First-principles data

Crystal, Theory, Shortest interfacial contact distance [Å]
"cubic Si(111) with an orthorhombic Sc₂Se₃(001) overlayer, coincidence cell 3", r2SCAN+rVV10, 2.40